Calculated properties

Crystal, Space group, System, Functional, Remark, Result
amorphous In-Zn oxide (In:Zn = 1:3), -, "O atom (bonded to 2 In and 2 Zn; 3.14 Å from the defect) at interstitial H (charge -1; as H on metal; nearest metals Zn at 1.6 Å, Zn at 1.9 Å, In at 2.7 Å, Zn at 2.9 Å and Zn at 2.9 Å)", DFT-r2SCAN, "not checked against measurements; a learned potential made the glass; usually not the lowest form at this charge; includes a lasting rearrangement of the glass; without the cell's charged background, about 0.2 eV higher per unit of positive charge; with the core hole its sign may differ", O 1s XPS binding energy shift (initial-state approximation) referenced to the mean of all O sites in the defect-free film -0.51 eV; defect-induced initial-state shift in the O 1s binding energy of the same atom 0.10 eV
polar Pca2_1 ZrO2(001) slab between the N faces of two VN(111) electrodes shorted together, -, "8 cation planes thick, rock-salt VN strained to fit the film, abrupt single-domain model, polarization counted from cubic fluorite", PBEsol with a finer k-mesh on r2SCAN+rVV10 geometries, the same calculation in HSE06 missed its lab check; the electrode is strained by up to 5.0%; an electrode reconstructed, electron Schottky barrier height with polarization pointing away from the interface 1.77 eV; E_C − E_F at the interface that the polarisation points towards 2.23 eV; hole Schottky barrier height with polarization pointing away from the interface 2.12 eV; hole Schottky barrier height with polarization pointing toward the interface 1.65 eV
isolated neutral Na–V atom pair, -, "lowest electronic state found, head-on collision, by centre-of-mass energy", scalar-relativistic LDA, not checked against measurements, distance of closest approach r_0 at E = 1 eV 1.890 Å; distance of closest approach r_0 at E = 3 eV 1.661 Å; distance of closest approach r_0 at E = 10 eV 1.376 Å; distance of closest approach r_0 at E = 30 eV 1.135 Å; distance of closest approach r_0 at E = 100 eV 0.853 Å; distance of closest approach r_0 at E = 300 eV 0.604 Å
the gas-phase reaction Mo(cod)(CO)4 → Mo(cod)(CO)3 + CO, -, "cod: 1,5-cyclooctadiene", PBE0-D3(BJ), this method missed its lab check, BDE at 298 K 161.0 kJ/mol; entropy change of the reaction at 298 K and 1 bar 164 J/(mol K)
pristine TiN(100), -, "bis(cyclopentadienyl)ruthenium adsorbed on a full inhibitor layer of pyridine (bound by pyridine → C5H4N* + ½ H2; 4.5 per nm²), 1.78 nm² cell", transition-state theory on r2SCAN+rVV10, not checked against measurements; with estimated vibrations, "molecular desorption activation energy from the local Arrhenius slope at 250 °C 0.51 eV; log₁₀ of the Arrhenius prefactor for desorption of the intact molecule, in s⁻¹, at 250 °C 16.3; log10 k_des (k_des in s⁻¹) for desorption of the intact molecule at 150 °C 10.2; log10 k_des (k_des in s⁻¹) for desorption of the intact molecule at 250 °C 11.4; log10 k_des (k_des in s⁻¹) for desorption of the intact molecule at 350 °C 12.1"
AlCTi2, P63/mmc, Co-on-C substitution, PBEsol on r2SCAN geometries, not checked against measurements, solution energy of Co relative to bulk Co and diamond 5.18 eV
"dissociative electron ionization of gaseous Mg(allyl) to Mg⁺, an allyl radical and 2 electrons", -, -, CCSD(T)//ωB97X-D3(BJ), not checked against measurements, "E_th (thermochemical, 0 K) 8.20 eV"
Cl on the Si site at the (112)[1-10] symmetric tilt grain boundary in C11b WSi2, -, "most stable site, one solute atom per 0.82 nm²", DFT-r2SCAN, -, solute-to-nearest-W distance for the Cl solute 2.53 Å; solute-to-nearest-Si distance for the Cl solute 2.56 Å; Bader charge on the Cl solute atom -0.76 e; site volume of the Cl solute from Voronoi tessellation 17.8 Å³
monoclinic HfO2, P21/c, "N-F pair (N_{O}–F_{O}), charge +1, spin 1/2, on the O site with 3 Hf at a mean 2.08 Å and the O site with 3 Hf at a mean 2.08 Å, about C1 symmetry, nucleus: O with 3 Hf at 2.03 to 2.15 Å, 2.72 Å from the atom with the most spin", DFT-HSE06, this charge is never the stable one, "¹⁷O Fermi contact term -15.5 MHz; oxygen-17 anisotropic hyperfine constant b, defined by A∥ = a + 2b -7.19 MHz; ¹⁷O quadrupole coupling constant 1.00 MHz; EFG asymmetry (V_xx − V_yy)/V_zz 0.78; Voronoi atomic spin population ρ 0.042 electrons; site-projected net spin of s character (PAW sphere) 0.002 electrons"
amorphous phase of In-Ga-Zn-O with 3:1:2 cation stoichiometry, -, "O atom (bonded to 1 In, 1 Ga and 2 Zn at 1.84 to 2.48 Å), defect-free, quenched sample 4", LAK on r2SCAN geometries, such values missed their lab check; a learned potential made the glass, C_Q(¹⁷O) 3.97 MHz
an isolated pair of neutral He and Lu atoms, -, "lowest electronic state found, classical scattering by the repulsive part of the potential, by centre-of-mass energy", scalar-relativistic CCSD(T), "not checked against measurements; less sure, as one determinant describes the pair poorly", transport cross-section σ_tr at E = 100 eV 1.72 Å²; transport cross-section σ_tr at E = 300 eV 0.877 Å²; transport cross-section σ_tr at E = 1000 eV 0.377 Å²; transport cross-section σ_tr at E = 3000 eV 0.153 Å²
gas-phase reaction Hf(NMe2)3(Me-amd) → Hf(NMe2)2(Me-amd) + NMe2, -, "Me-amd: N,N'-dimethylacetamidinato", PBE0-D3(BJ), not checked against measurements, BDE at 298 K 368.7 kJ/mol; entropy change of the reaction at 298 K and 1 bar 203 J/(mol K)
amorphous phase of In-Ga-Zn-O with 2:1:1 cation stoichiometry, -, "O atom (bonded to 3 In and 1 Zn; 3.89 Å from the defect) at interstitial H (charge -1; as a hydroxyl; nearest metals Ga at 2.4 Å, Zn at 2.5 Å, In at 2.6 Å, Zn at 2.7 Å and Ga at 3.1 Å)", HSE06 on r2SCAN geometries, "such values missed their lab check; a learned potential made the glass; metals trap two of the electrons, and in HSE06 such forms are almost never as stable as charge +1; includes a lasting rearrangement of the glass", C_Q(¹⁷O) 1.67 MHz
PF3* → PF2* + F* on the Si-terminated (10-11) surface of hexagonal MoSi2, -, -, harmonic transition-state theory on optB88-vdW//rev-vdW-DF2, the same calculation in rev-vdW-DF2 missed its lab check on barriers, log10 k_fwd (s⁻¹) at 200 °C 8.2; log10 k_fwd (s⁻¹) at 300 °C 9.0; log10 k_fwd (s⁻¹) at 400 °C 9.5; log10 of the fraction of gas-phase collisions with the surface that lead to reaction at 300 °C -0.1
O vacancy with added N near the amorphous HfO2/amorphous InGaZn4O7 interface, -, 1.8 Å into the amorphous InGaZn4O7 from interface 1, DFT-HSE06, one site in one model, "spin-only total magnetic moment of the supercell, charge state 0 1 μ_B; d(N–Ga), shortest bond of the N atom, q = 0 1.875 Å; IAO atomic charge of N for the defect in charge state 0 -0.88 e; maximum on-site spin moment from Hirshfeld partitioning, on N, charge state 0 0.75 μ_B"
bare a-InGaZnO4 surface, -, "Ga atom (in C4H10Ga; bonded to 2 C, and to 2 O of the surface) of reacted GaEt3 (split into C4H10Ga (on O) and C2H5 (on Ga)), coverage 0.86 per nm²", HSE06 ΔSCF on r2SCAN+rVV10 geometries, "its lab check passed, but had no case like this; one small patch, and a learned potential made the glass; its calibration, in a metal, may not carry over; other products may be lower", Ga 2p3/2 XPS peak position on a binding-energy scale zeroed at the adsorbate-free surface's vacuum level and calibrated with one measured line 1122.19 eV